Simulation summary

With DFT (r2SCAN), we obtain for triclinic Al₄Ag₅ (space group P-1, No. 2) a net magnetic moment μ of 0.0 μ_B/atom.
With DFT (r2SCAN), we obtain for orthorhombic La₃Ge₅ (space group Fdd2, No. 43) a net magnetic moment μ of 0.0 μ_B/atom.
Calculations on cubic InMg₃N (space group Pm-3m, No. 221) with hybrid DFT (HSE06) yield a net magnetic moment μ of 0.0 μ_B/atom.
Calculations on rhombohedral Er₈GdEu₇Te₁₆ (space group R-3m, No. 166) with r2SCAN+rVV10 (remark: 4f moments left out; the magnetic order is undecided) yield a net magnetic moment μ of 0.4 μ_B/atom.